Computed values

| compound | space group | case | functional | remark | formation energy [eV/atom] |
|---|---|---|---|---|---|
| Bi2RhY | No. 12 | - | DFT-PBEsol | - | -0.58 |
| MgCa3S3O | No. 38 | - | MACE-MPA-0 (machine-learned potential) | - | -2.14 |
| TaSr2O4 | No. 139 | - | r2SCAN+D3(BJ)-ATM | - | -3.11 |
| Cu4Si | No. 87 | - | DFT-r2SCAN | - | -0.05 |
| Cu6Ni4RhCo3 | No. 6 | - | BEEF-vdW | doubtful: it includes the strain energy of another functional's geometry | 0.08 |
| InSbS | C2/m | sheet, 1 layer | rVV10 | - | -0.25 |
| SnZnCo | No. 40 | - | r2SCAN+rVV10 | doubtful: a missing or small moment may come from starting with too little spin, or none | 0.05 |
| CoFeSi | No. 62 | - | DFT-r2SCAN | doubtful: it includes the strain energy of another functional's geometry | -0.25 |
| AgMnSe2 | P-3m1 | - | DFT-PBEsol | - | -0.23 |
| BiSbTe3 | Pmn21 | sheet, 1 layer | PET-MAD-S 1.6+D3(BJ) (machine-learned potential) | - | -0.08 |
| Y4BSeS2 | No. 65 | - | DFT-r2SCAN | - | -1.87 |
| GaIn5P4Sb2 | No. 8 | - | DFT-r2SCAN | - | -0.28 |
| RuSbAs | No. 14 | - | DFT-HSE06 | doubtful: it includes the strain energy of another functional's geometry | -0.50 |
| Mo4Ti | No. 166 | - | optB86b-vdW | doubtful: it includes the strain energy of another functional's geometry | -0.14 |
| Au2PdTi | No. 59 | - | DFT-r2SCAN | - | -0.49 |
| ZnLaPS | No. 166 | - | DFT-r2SCAN | - | -1.38 |
| AlGaS2Se | Cc | - | WC | doubtful: it includes the strain energy of another functional's geometry | -0.82 |
| Zr3HfY3LaO14 | No. 166 | - | LAK | doubtful: it includes the strain energy of another functional's geometry | -3.90 |
| Cd2SrK2O4 | No. 12 | - | OFR2 | doubtful: it includes the strain energy of another functional's geometry | -1.56 |
| RbCdInI4Br2 | C2 | - | LAK | doubtful: it includes the strain energy of another functional's geometry | -1.21 |
| Ga3AlSb2As2 | Amm2 | - | DFT-r2SCAN | - | -0.33 |
| Mg2Pb3S4Se | R-3m | - | DFT-r2SCAN | - | -1.01 |
| CoCr5Mn3 | No. 44 | - | DFT-PBEsol | - | 0.06 |
| Al3Ag4 | No. 160 | - | DFT-r2SCAN | - | -0.02 |
| LaAg2AlIn | P4/mmm | - | DFT-r2SCAN | - | -0.38 |
| In3RhCa2 | No. 194 | - | GAM | doubtful: it includes the strain energy of another functional's geometry | -0.24 |
| TiSn2Te2Se4 | No. 12 | - | mBEEF | doubtful: it includes the strain energy of another functional's geometry | -0.40 |
| Mg2NiSO3 | Amm2 | - | DFT-HSE06 | doubtful: it includes the strain energy of another functional's geometry | -1.75 |
| SnPbBi2O6 | No. 146 | - | DFT-r2SCAN | - | -1.39 |
| GaBa5 | No. 123 | - | DFT-PBEsol | - | -0.11 |
| Ga2AgNaTe4 | No. 82 | - | DFT (LDA) | doubtful: it includes the strain energy of another functional's geometry | -0.33 |
| Pd4P | No. 88 | - | PET-OMAD-S (machine-learned potential) | - | -0.44 |